Simulation summary

rev-vdW-DF2 predicts that CH₃N(C)CH₂CNCH₃ adsorbed on the Ni (111) facet has a shortest bond from adsorbate C to surface Ni of 1.84 Å, a shortest bond from adsorbate N to surface Ni of 1.95 Å, a longest C-N bond length within the adsorbate of 1.47 Å and a C-C bond length within the adsorbate of 1.52 Å.

r2SCAN gives a Zn atom (neighbours O at 1.99, 2.00 and 2.03 Å; H at 1.73 Å; nearest metal Zn at 2.73 Å; 1.73 Å from the defect) at an O vacancy holding one H (charge +1; as H on metal; the missing O was bonded to 1 In, 1 Ga and 1 Zn; nearest metals In at 2.1 Å, Zn at 2.4 Å, Ga at 3.3 Å, In at 3.5 Å and Zn at 3.7 Å) in amorphous InGaZnO4 of low density (5.24 g/cm³) (remark: such values missed their lab check; a learned potential made the glass; includes a lasting rearrangement of the glass) a quadrupole coupling C_Q of ⁶⁷Zn of 14.1 MHz and a field-gradient asymmetry η of 0.86.

r2SCAN predicts that Si at the Σ5 (210)/[001] symmetric tilt GB in body-centred cubic W (area per solute atom of 0.90 nm²) (remark: not checked against measurements) has a free-surface segregation energy from a substitutional site in bulk W (negative if bound) (solute left where the cleavage finds it) of -2.81 eV.

r2SCAN gives Zn-doped Σ3 (112)[1-10] symmetric tilt grain boundary of fcc Cu (substituting for Cu on the boundary plane, one solute atom per 0.63 nm²) (remark: this method missed its lab check) a segregation energy from a substitutional site in bulk Cu (negative if bound) of -0.03 eV.

DD-PBE0 on HSE06 geometries gives N on O's site next to interstitial H in HfSiO4 (I41/amd) (charge +1, spin 1/2, about C1 symmetry) (remark: this charge is never the stable one) a net spin on all the H atoms of 0.03 electrons, a net spin on all the Hf atoms of 0.00 electrons, a net spin on all the N atoms of 0.74 electrons, a net spin on all the O atoms of 0.22 electrons and a net spin on all the Si atoms of 0.00 electrons.

scalar-relativistic LDA gives the isolated neutral P–Xe diatomic system (energies in the center-of-mass system, collision at zero impact parameter, lowest state found) (remark: not checked against measurements) a distance of closest approach (at 1 eV) of 2.303 Å, a distance of closest approach (at 3 eV) of 1.998 Å, a distance of closest approach (at 10 eV) of 1.709 Å, a distance of closest approach (at 30 eV) of 1.439 Å, a distance of closest approach (at 100 eV) of 1.119 Å and a distance of closest approach (at 300 eV) of 0.827 Å.

r²SCAN+rVV10 gives the reaction O-H* + MoOF4 → O-MoF4(OH)* on amorphous Ta₂O₅ surface bearing 4.7 OH groups per nm² (in-plane cell area 1.27 nm²) (remark: one patch of a glass that a learned potential made; other bonds change too; the slab has a lower form) a Bader charge of the reacting H atom at the transition state of 0.64 e and a Bader charge of the reacting Mo atom at the transition state of 3.09 e.

rev-vdW-DF2//r²SCAN+rVV10 gives BCl3 adsorbed on hydroxylated monoclinic HfO2(001), with 7.6 bridging OH per nm² (coverage 0.95 per nm², intact) (remark: not checked against measurements) an adsorption energy (negative if bound) of -1.75 eV.

CCSD(T)//ωB97X-D3(BJ) gives the vapor-phase conversion of Ni(CH₂CHCH₂)₂ and BH₃ into NiH(CH₂CHCH₂) and BH₂CH₂CHCH₂ by exchange of ligands (remark: not checked against measurements; a large T1 diagnostic) a reaction enthalpy at 298 K of 141.9 kJ/mol.

HSE06 ΔSCF predicts that an As atom (bonded to 1 Ga at 2.46 Å, 1 Al at 2.51 Å and 1 In at 2.69 Å; 0.0 Å from the defect's centre; 0.8 Å into the In0.5Ga0.5As from the interface) at an As dangling bond (backed by one Al, one Ga and one In) (charge -1; 0.8 Å into the In0.5Ga0.5As from the interface) in a stack of Al₂O₃ on the As-terminated In₀.₅Ga₀.₅As(001) surface (remark: atoms' shifts narrowly missed their lab check; one small model of the interface; the alloy is an ordered stand-in) has a core-level As 3d binding-energy shift (relative to the same atom without the defect) of -1.37 eV.

PBEsol (partly with r²SCAN force constants) + T-matrix and Boltzmann transport gives a tin-for-aluminum substitution (Sn_{Al}) in zinc-blende AlAs (defects of charge +1 at 1 × 10²⁰ cm⁻³, no scattering by free electrons or holes) (remark: the same calculation in r2SCAN missed its lab check on dopants that give free carriers) a mean phonon-defect scattering rate from the mass change alone (0.5 THz) of 0.032 ns⁻¹, a mean phonon-defect scattering rate from the mass change alone (1 THz) of 0.75 ns⁻¹, a mean phonon-defect scattering rate from the mass change alone (1.5 THz) of 9.2 ns⁻¹, a mean phonon-defect scattering rate from the mass change alone (2 THz) of 79 ns⁻¹, a mean phonon-defect scattering rate from the mass change alone (3 THz) of 27 ns⁻¹ and a mean phonon-defect scattering rate from the mass change alone (4 THz) of 24 ns⁻¹.

r2SCAN predicts that an O atom (bonded to 1 In and 2 Ga; 2.93 Å from the defect) at an O vacancy holding one H (charge +1; as H on metal; the missing O was bonded to 1 In, 1 Ga and 1 Zn; nearest metals Zn at 1.8 Å, In at 2.2 Å, Ga at 2.7 Å, Zn at 3.3 Å and Zn at 3.7 Å) in amorphous In-Ga-Zn oxide (In:Ga:Zn = 1:3:2) (remark: such values missed their lab check; a learned potential made the glass) has a quadrupole coupling C_Q of ¹⁷O of 4.90 MHz and a field-gradient asymmetry η of 0.46.

HSE06 + Boltzmann transport with a constant mean free path gives cubic Pd₃TlH (Pm-3m) (r2SCAN-relaxed structure) (remark: not checked against measurements) a transverse orbital magnetoresistance Δρ/ρ (averaged over three axes, with field times mean free path at 100 T nm) of 1.2 %, a transverse orbital magnetoresistance Δρ/ρ (averaged over three axes, with field times mean free path at 1000 T nm) of 49 %, a longitudinal orbital magnetoresistance Δρ/ρ (averaged over three axes, with field times mean free path at 100 T nm) of 0.17 % and a longitudinal orbital magnetoresistance Δρ/ρ (averaged over three axes, with field times mean free path at 1000 T nm) of 4.1 %.

DD-PBE0 on HSE06 geometries predicts that interstitial Hf in diamond cubic Si (Fd-3m) (charge +2, spin 1, about C3v symmetry, nucleus: Si with 4 Si at 2.35 to 2.36 Å, 4.53 Å from the atom with the most spin, mean of 6 alike) (remark: the ground state is unsure) has a net spin on the atom (in its Voronoi cell) of 0.010 electrons.

PBEsol + transition-state theory with r²SCAN vibrations predicts that ZrSi2 (Cmcm) (stoichiometric crystal) (remark: the same calculation in r2SCAN missed its lab check on diffusion in compounds; a lower path may exist) has a Arrhenius activation energy at 300 °C of the net-transport (not tracer) diffusivity of Zr (along a) of 4.93 eV, a log10 of the net-transport (not tracer) diffusivity of Zr in cm²/s at 100 °C (along a) of -66.2, a log10 of the net-transport (not tracer) diffusivity of Zr in cm²/s at 300 °C (along a) of -43.0 and a log10 of the net-transport (not tracer) diffusivity of Zr in cm²/s at 400 °C (along a) of -36.5.

ωB97M-V//ωB97X-D3(BJ) gives the gas-phase dissociation CHCl3⁻ (in loosely held pieces) → CCl3 + H⁻ (remark: not checked against measurements) a dissociation energy at 0 K of 4.16 eV.

ωB97M-V/SMD//B3LYP-D4 with no outer waters gives the aqueous conversion of [Hg(NO3)(H2O)5]⁺ (octahedral, singlet, ligand bound by 1 O) to [Hg(NO3)(H2O)3]⁺ (trigonal bipyramidal, singlet, ligand bound by 2 O) (balanced by liquid water; ligand, in any protonation state: nitrate) (remark: not checked against measurements) a standard Gibbs energy change at 25 °C of -0.3 kJ/mol.

ωB97M-V/SMD//B3LYP-D4 with 12 explicit outer waters gives aqueous complex formation ([Zr(OH)₂(H₂O)₆]^2+ + H₂O₂ = [Zr(O₂)(H₂O)₆]^2+ + 2 H₂O) (ligand, in any protonation state: peroxide) (remark: not checked against measurements, and ωB97M-V/SMD's mean absolute error on binding constants is 1.8 log units) a log10 of the equilibrium constant at 25 °C of 4.3 and a standard Gibbs energy of reaction at 25 °C of -24.4 kJ/mol.

HISS predicts that a C vacancy near the interface of SiO2 on the polar faces of 4H-SiC (1.3 Å into the 4H-SiC from interface 1, the Si face, (0001), of 4H-SiC against SiO2, at a site bonded to 4 Si) (remark: one site in one model; the defect moves or rebonds away from this site; the same calculation in HSE06 missed its lab check) has a transition level above valence band of 4H-SiC (+2/+1) of 1.78 eV.

r²SCAN+rVV10 predicts that t-Hf₀.₅Zr₀.₅O₂:Ga (P42/nmc) with 6.25% Ga on the cation sublattice and 1.56% charge-compensating V_O on the O sublattice (unstressed, disorder represented by a single Hf₁₅Zr₁₅Ga₂O₆₃ quasirandom cell) (remark: not checked against measurements) has a calculated band gap (counting any defect levels) of 4.67 eV.

B3LYP-D4/C-PCM with no outer waters gives aqueous [IrCl5(H2O)]²⁻ (octahedral, singlet) a shortest bond length from Ir to Cl of 2.363 Å, a longest bond length from Ir to Cl of 2.409 Å and a bond length from Ir to water of 2.147 Å.

r2SCAN gives an In atom (bonded to 5 O; 3.07 Å from the defect) at interstitial H (charge -1; as a hydroxyl; nearest metals In at 2.5 Å, Zn at 2.7 Å, In at 2.8 Å, In at 2.8 Å and In at 3.1 Å) in a-In–Ga–Zn–O with cation ratio In:Ga:Zn = 2:1:3 (remark: not checked against measurements; a learned potential made the glass; it may ionize in a larger cell; metals trap two of the electrons, and in HSE06 such forms are almost never as stable as charge +1; includes a lasting rearrangement of the glass; without the cell's charged background, about 0.2 eV higher per unit of positive charge; with the core hole its sign may differ) an initial-state In 1s binding-energy shift (relative to its element's mean in the defect-free film) of 0.19 eV and an initial-state In 1s binding-energy shift (relative to the same atom without the defect) of -0.11 eV.

r²SCAN ΔSCF on r²SCAN+rVV10 geometries gives a C atom (in a molecule with no bond to the surface; bonded to 3 H and C; one of 2 alike) of intact adsorbed SiMe3(NEt2) on low-cristobalite SiO₂ (101) facet terminated by single silanols at 4.9/nm² (surface concentration Γ = 0.61 nm⁻²) (remark: its lab check passed, but had no case like this) a core-level C 1s binding energy (from the vacuum level of the adsorbate-free surface, calibrated to one measured line) of 290.20 eV.

LAK with a full core hole on r²SCAN geometries gives an O atom (neighbours Ga at 1.82 Å (which has 4 O), In at 2.08 Å (5 O), In at 2.18 Å (6 O)) in a-In–Ga–Zn–O with cation ratio In:Ga:Zn = 5:1:3 (sample 3, generated by quenching, no defect introduced, smeared by 1 eV, energy axis anchored to the peak position measured for ZnO) (remark: not checked against measurements; a learned potential made the glass) a peak cross-section of the O K-edge absorption (1st of 4 peaks) of 0.94 Mb, a peak cross-section of the O K-edge absorption (2nd of 4 peaks) of 0.65 Mb, a peak cross-section of the O K-edge absorption (3rd of 4 peaks) of 0.57 Mb and a peak cross-section of the O K-edge absorption (4th of 4 peaks) of 0.47 Mb.